Calculations on the reaction SiF4(g) → SiF3* + F* (dissociative adsorption) at neighbouring atoms of two dimers in one row (bare Si and bare Si) on otherwise H-covered Si(001)-2×1 (2.36 nm² cell) with r²SCAN+rVV10 yield a TS distance between the two Si atoms that become bonded of 2.57 Å, a transition-state interatomic distance of the F–Si bond made in the reaction of 2.42 Å, a d(Si–F) at the TS (bond cleaved) of 1.66 Å and a lower bound on the TS imaginary frequency of 83 cm-1.

Calculations on the reaction SiH2Cl2(g) → SiHCl2* + H* (dissociative adsorption) at the two atoms of one dimer (bare Si and bare Si) on 3C-SiC(001)-2×1 with the rest of the surface covered by H (surface supercell of 1.52 nm²) with r²SCAN+rVV10 yield a TS distance between the two Si atoms that become bonded of 2.97 Å, a transition-state interatomic distance of the H–Si bond made in the reaction of 1.67 Å, a d(Si–H) at the TS (bond cleaved) of 1.63 Å and a lower bound on the TS imaginary frequency of 84 cm-1.